Simulation summary

the complex of H with a Si dangling bond (three Si neighbors) in the vicinity of the Si(001)/HfO2 interface (0.7 Å deep in Si, interface 2, bottom Si(001)/HfO2 interface) was studied in HSE (remark: one site in one model; a lower structure may be missing; this method missed its lab check), where its reaction energy ΔE for passivation with a reservoir of H2 molecules (Fermi level in the middle of the silicon band gap, negative when exothermic) equals -0.65 eV.

Within r²SCAN, substitutional Sb (SbGe) in germanium-I (at the experimental lattice parameters, charge state +1) is found to have a mean Bader charge on 4 Ge atoms at 2.6 Å from the defect centre of 0.00 e, a mean Bader charge on 9 Ge atoms at 4.0 Å from the defect centre of 0.01 e and a mean Bader charge on 2 Ge atoms at 4.1 Å from the defect centre of 0.01 e.

La4C5Cl2 in C2/m (r2SCAN structure, axes b < c < a) was studied in r2SCAN + spin-orbit coupling + Boltzmann transport with a constant relaxation time (remark: the same calculation in r2SCAN missed its lab check on Hall coefficients for a constant mean free path), where its directionally averaged low-field Hall coefficient R_0 at T = 295 K equals -8.22 ×10⁻¹⁰ m³/C.

Within r²SCAN, silicon-terminated C11b MoSi2(101) with an atomically flat, uncontaminated surface (cleavage plane chosen to leave the surface layer 0.99 Å above the adjacent (Mo) layer, primitive (1×1) cell) (remark: not checked against measurements) is found to have a fraction of electron reflection that is interband of 0.01.

Within PBE0-D3(BJ)//ωB97X-D3(BJ), the gas-phase dissociative ionization e⁻ + PtMe2(cod) → PtMe2⁺ + cod + 2 e⁻ (cod: 1,5-cyclooctadiene) (remark: not checked against measurements) is found to have a thermochemical threshold E_th(0 K) of 10.89 eV.

The reaction C3H9OSi* + H* → C3H10OSi at a full inhibitor layer of (dimethylamino)trimethylsilane (bound by SiMe3(NMe2) + H* → SiC3H9* + C2H7N; 2.5 per nm²) on amorphous HfO2 film surface with an areal OH density of 6.7/nm² (1.19 nm² supercell) was studied in transition-state theory on HSE06-D3(BJ)//r2SCAN+rVV10 (remark: r2SCAN+rVV10 missed its lab check on layers' densities and losses; one patch of a glass that a learned potential made), where its Arrhenius activation energy E_a,f of the forward step, T = 250 °C equals 0.70 eV, its log10 k_fwd (k_fwd in s⁻¹) at 250 °C equals 5.7, its Arrhenius activation energy for desorption of the gaseous product at 250 °C equals 1.45 eV and its log10[k_des(product) (s⁻¹)] at 250 °C equals 4.5.

The reaction [C2H3O2]* + Ru(acac)2(CO)2 → [C2H3O2]Ru(acac)2(CO)* + CO (Ru(acac)2(CO)2 = bis(acetylacetonato)dicarbonylruthenium) at a full inhibitor layer of acetic acid (bound by AcOH + OH* → C2H3O2* + H2O; 3.4 per nm²) on amorphous SiO2 film surface with an areal OH density of 4.1/nm² (1.45 nm² supercell) was studied in r2SCAN+rVV10 (remark: an unconfirmed saddle; one patch of a glass that a learned potential made; the slab has a lower form), where its Bader partial charge on the reacting O atom in the transition-state structure equals -1.23 e, its Bader partial charge on the reacting Ru atom in the transition-state structure equals 1.42 e and its Bader partial charge on the reacting C atom in the transition-state structure equals 1.18 e.

a rearranged form of amorphous Si3N4 with NH2 and NH, after adsorbing 0.9 HF per nm² (1.16 nm² cell) was studied in r2SCAN+rVV10 (remark: a rebuilt layer, which a real surface needn't reach; one patch of a glass that a learned potential made), where its number of back bonds broken in the simulation cell equals 2.

An F atom (bonded to Ti of the surface; one of 3 alike) of reacted hexafluorobutadiene (split into C4F3 (on Si and Ti) and 3 × F (on Ti)) on TiSi2(001) (Strukturbericht C54, clean surface) (θ = 0.64 nm⁻²) was studied in PBEsol ΔSCF on r2SCAN+rVV10 geometries (remark: its lab check passed, but had no case like this; the thin slab distorts; the surface is metastable, as it has a lower form; other products may be lower), where its F 1s core-electron binding energy (CEBE) from E_F on a scale anchored to one measured line equals 683.62 eV.

Within HSE, substitutional defect Ge_Mo in an unsupported 2H-MoS2 sheet one monolayer thick (remark: a lower bound, as the guest's own compounds aren't counted; not checked against measurements) is found to have a neutral defect formation energy (Mo-rich, Ge from diamond-structure Ge) of 5.69 eV and a neutral defect formation energy (S-rich, Ge from diamond-structure Ge) of 2.77 eV.

The reaction [CHO2]* + Ru(tmm)(CO)3 → [CHO2]Ru(tmm)(CO)2* + CO (Ru(tmm)(CO)3 = tricarbonyl(trimethylenemethane)ruthenium) at a full inhibitor layer of HCOOH (bound by HCOOH → CHO2* + ½ H2; 7.6 per nm²) on clean Ru(0001) surface (lateral cell area 1.57 nm², under 10 Pa of gas) was studied in transition-state theory on r2SCAN+rVV10 (remark: not checked against measurements; an unconfirmed saddle; with estimated vibrations), where its lg(A/s⁻¹) for the forward reaction of the adsorbed reactant, T = 250 °C equals 12.5 and its log10 of the first-order rate constant for reaction of the adsorbed species, in s⁻¹, at 250 °C equals -10.9.

Within r2SCAN+rVV10, Al0.75Sc0.25N (wurtzite), B content 8.33% of cation sites (film orientation (0001), 0% biaxial strain, single quasi-random Al32Sc12B4N48 supercell, mono-domain) (remark: not checked against measurements) is found to have a C11 of 304 GPa, a C12 of 140 GPa, a C13 of 123 GPa, a C33 of 244 GPa and a C44 of 101 GPa.